ordered Hf₀.₅Zr₀.₅Mo₂O₈ in C2/m, +3% uniaxial strain along [100]; r²SCAN; calculated E_gap: 3.39 eV